Within B2GP-PLYP-D3(BJ)//ωB97X-D3(BJ), gaseous As(NH2)3 (name: triaminoarsine) (remark: not checked against measurements) is found to have a vertical IP of 8.87 eV and an adiabatic ionisation potential (AIP) of 8.06 eV. Within r²SCAN molecular dynamics, one impact of a neutral 25 eV Ar atom on NH2/NH-terminated amorphous Si3N4 after structural rearrangement (incident along the normal, aimed at a point 0.1 Å from the highest Si atom, on a line that passes 0.60 Å from H 0.7 Å above the top and 0.66 Å from N at the top, slab at 0 K, depths below the host's highest atom, negative above it) (remark: the total energy wasn't well conserved; one trajectory, not a mean; a learned potential made the glass) is found to have a substrate kinetic energy E_k at 1.2 fs of 0.00 eV, a substrate kinetic energy E_k at 7.1 fs of 0.00 eV, a substrate kinetic energy E_k at 13 fs of 0.05 eV, a substrate kinetic energy E_k at 19 fs of 1.44 eV, a substrate kinetic energy E_k at 24.1 fs of 4.56 eV and a substrate kinetic energy E_k at 26.5 fs of 7.10 eV. Within rev-vdW-DF2, ZrCl4 adsorbed on W(110), with half a layer of O in threefold hollows (2×1) (coverage 0.88 per nm², intact) (remark: at best metastable, as a reacted form is lower in r2SCAN+rVV10) is found to have a shortest Zr(adsorbate)-O(surface) bond length of 2.12 Å. Cleavage through a sheet of Pd on Al sites in the (111) plane of cubic Al in Fm-3m (1 Pd per 4 primitive in-plane unit cells (planar density 3.63 × 10¹⁴ cm⁻²), electrically neutral cell, fracture plane between layers initially 2.30 Å apart) was studied in r²SCAN+rVV10 on r²SCAN geometries (remark: not checked against measurements), where its change in unrelaxed cleavage energy per Pd atom with respect to the pristine crystal equals 0.07 eV, its maximum traction under rigid separation (estimated at the r2SCAN peak-traction opening) equals 14.5 GPa and its relative change in peak traction compared with the pure crystal, estimated at the r2SCAN peak opening equals 3.8 %. Within HSE06 on r²SCAN geometries, a Zn atom (neighbours O at 1.92, 2.03 and 2.06 Å; H at 1.66 Å; nearest metal Ga at 2.94 Å; 1.66 Å from the defect) at an O vacancy holding one H (charge +1; as H on metal; the missing O was bonded to 1 Ga and 2 Zn; nearest metals Ga at 1.7 Å, Zn at 2.0 Å, Ga at 3.0 Å, Zn at 3.1 Å and Ga at 3.7 Å) in low-density a-InGaZnO4 model with ρ = 5.53 g·cm⁻³ (remark: such values missed their lab check; a learned potential made the glass) is found to have an electric quadrupole interaction constant C_Q(⁶⁷Zn) of -20.2 MHz and an electric field gradient asymmetry parameter of 0.46. An N atom (in C6H16HfN2; bonded to 2 C and Hf) of the adsorbed product of the step O-H* + O-Hf(NEtMe)3* → (O)2Hf(NEtMe)2* + HNEtMe (earlier: Hf(NEtMe)4 binds at O-H and loses NEtMe as HNEtMe) on hydroxylated monoclinic HfO2(001), with 7.6 bridging OH per nm² (coverage 0.95 per nm²) was studied in HSE06 ΔSCF on r²SCAN+rVV10 geometries (remark: its lab check passed, but had no case like this; the product may have lower forms), where its N 1s XPS binding energy referred to the vacuum level of the surface before adsorption and calibrated to a single measured peak equals 402.75 eV. An In atom (bonded to 5 O; 3.60 Å from the defect) at an O vacancy holding two H (charge +2; as one H on metal and a hydroxyl; the missing O was bonded to 1 In and 2 Ga; nearest metals Ga at 1.7 Å, Ga at 2.2 Å, In at 2.4 Å, In at 3.2 Å and Ga at 3.4 Å) in amorphous In-Ga oxide (In:Ga = 3:1) was studied in HSE06 on r²SCAN geometries (remark: such values missed their lab check, which had only other elements; a learned potential made the glass; includes a lasting rearrangement of the glass), where its C_Q (e²qQ/h) of ¹¹⁵In equals -158 MHz. Within CCSD(T)//PBE0-D3(BJ), the gas-phase reaction [ZnI2]2 → 2 ZnI2 (remark: not checked against measurements) is found to have an enthalpy change of dissociation at 298 K of 79.1 kJ mol⁻¹.